Computed values

crystal & symmetry & theory & remark & result \\
\hline
rhombohedral barium titanate (11-20)/cubic SiGe (110) stack & - & r2SCAN+rVV10 with HSE06 band edges & - & valence offset (film less substrate) -3.47 eV; conduction offset (film less substrate) -0.814 eV \\
AlFeNa$_2$O$_4$ & P2$_1$, no. 4 & r2SCAN+U & - & shear modulus 36 GPa; Young's modulus 95 GPa \\
hexagonal tungsten mononitride (0001) on hexagonal silicon nitride (0001) & - & r2SCAN+rVV10 with HSE06 band edges & this method failed a lab check: a barrier's change between two metals on one substrate & electron barrier 3.71 eV; hole barrier 2.08 eV \\
cubic lithium chloride (100) on rhombohedral magnesium cyanamide (01-12) & - & r2SCAN+rVV10 & - & work of separation 0.315 J/m²; shortest distance across 2.16 Å; interface dipole 0.226 eV \\
orthorhombic calcium sulfate (010)/cubic carbon (100) stack & - & r2SCAN+rVV10 with HSE06 band edges & - & valence offset (film less substrate) -1.87 eV; conduction offset (film less substrate) 1.04 eV \\
Im-3m W(110) on Fm-3m CaO(100), fit 2 & - & r2SCAN+rVV10 & - & shortest distance across 1.96 Å; interface dipole 3.24 eV \\
Fm-3m Ag(110) on Pmn21 Cu3AsS4(010) & - & r2SCAN+rVV10 with HSE06 band edges & this method failed a lab check: a barrier's change between two metals on one substrate & electron barrier 0.444 eV; hole barrier 0.525 eV \\
Fm-3m Co2FeAl(110) on Fd-3m Mg2GeO4(110) & - & r2SCAN+rVV10 with HSE06 band edges & this method failed a lab check: a barrier's change between two metals on one substrate & electron barrier 1.85 eV; hole barrier 3.40 eV \\